Calculated properties

Crystal, Symmetry, System, Method, Result
tetragonal cadmium tin nitride, #115, -, GGA-PBE, density 6.689 g/cm3; mean distance to the closest neighbouring atom 2.148 Å; lattice parameter a 3.489 Å; c lattice constant 5.283 Å; avg. NN distance at the Cd site (4 neighbors) 2.277 Å
molybdenum diselenide, -, 2D sheet, WC, conduction-band effective mass 0.53 mₑ
trigonal Hf2VSe3Te3, #156, -, rSCAN, mean density of states in a window of roughly ±0.2 eV centred on E_F 0.394 states/eV per atom; electron spin polarization in an energy window around E_F 53.94 %; highest spin moment of any atom 1.580 μB
monoclinic CoPd3Ge2Si2, #6, under 3 GPa, r²SCAN, lattice parameter a 5.592 Å; lattice parameter b 3.364 Å; c lattice constant 6.090 Å; density 8.402 g/cm3; mean distance to the closest neighbouring atom 2.386 Å; smallest first-neighbour distance of silicon 2.306 Å
WTaCN, Pm, +3% biaxial strain in the (001) plane, GGA-PBEsol, mean density of states in a window of roughly ±0.4 eV centred on E_F 0.332 states/eV per atom; strain energy 42.75 meV/atom; mean biaxial stress (tension positive) 20.31 GPa
AlB3N4, Pmm2, at 2 GPa, GFN1-xTB (tight binding), average volume per atom 10.3 Å³ per atom
MoVS2Se2, P-6m2, -, LDA, mean density of states in a window of roughly ±0.2 eV centred on E_F 0.529 states/eV per atom; highest spin moment of any atom 0.000 μB; electron spin polarization in an energy window around E_F -4.72 %
monoclinic In4Al2N5Sb, #8, -, GGA-PBEsol, average volume per atom 16.7 Å³ per atom